Calculated properties

Formula & Space group & Functional & Ionisation energy [eV] \\
\hline
ordered AlSb0.5P0.5 (112) & P-4m2, tetragonal & r2SCAN & 5.30 \\